First-principles data

Task: estimate the RPBE//r²SCAN+rVV10 result for the etch step (*O)2Si(CH3)2 + HF(g) + H2O(g) → (*O)SiF(CH3)2 + *OH + H2O(g) (HF breaking the Si-O back bond, with H2O as the proton's relay) on amorphous SiO2 with a surface Si-CH3 density of 4.1 nm⁻² (1.45 nm² slab cell, reaction at the Si with starting bonds of 1.64 and 1.65 Å to O and 1.84 and 1.85 Å to C, of which the 1.65 Å one is cleaved) (remark: not checked against measurements; may include the release of crowding strain; one patch of a glass that a learned potential made; one site of one small amorphous model).
Answer: reaction energy from separated reactants to separated products -0.46 eV and ΔE (separated reactants → adsorbed products) -0.30 eV

Task: estimate the PBEsol + dilute-defect thermodynamics result for a lutetium-on-aluminum antisite (LuAl) in Al-Lu compound Al2Lu (Fd-3m, no. 227) (remark: not checked against measurements).
Answer: low-T effective defect formation energy, E_f^eff, for the on-stoichiometry crystal 1.53 eV